Calculated properties

Co₃Mn(PO₄)₄ in Pm by r²SCAN+U shifted to the HSE06 gap → static refractive index n(0) 1.99, electronic contribution to the dielectric constant 3.97, real refractive index (589 nm) 2.16, long-wavelength birefringence 0.189, optical birefringence at 589 nm 0.225, direct absorption edge (α = 1 μm⁻¹) 2.34 eV
Ca₃V₂O₈ in C2/m by r²SCAN shifted to the HSE06 gap → static refractive index n(0) 1.98, electronic contribution to the dielectric constant 3.90, real refractive index (589 nm) 2.02, long-wavelength birefringence 0.065, optical birefringence at 589 nm 0.069, Abbe no. 30 [expt.: Ca3V2O8 (R3c): refractive index = 1.89 (single crystal, about 2% Nd)]
Cs₃LiTh₂S₆ in C2/m by r²SCAN+rVV10 shifted to the HSE06 gap → static refractive index n(0) 2.14, electronic contribution to the dielectric constant 4.58, real refractive index (589 nm) 2.23, long-wavelength birefringence 0.052, optical birefringence at 589 nm 0.067, Abbe no. 16
SrZr₃O₄F₆ in Fm3̄m by r²SCAN shifted to the HSE06 gap → static refractive index n(0) 1.83, electronic contribution to the dielectric constant 3.35, real refractive index (589 nm) 1.85, Abbe no. 56, direct absorption edge (α = 1 μm⁻¹) 6.89 eV, calculated absorption threshold measured from the band-gap energy 0.49 eV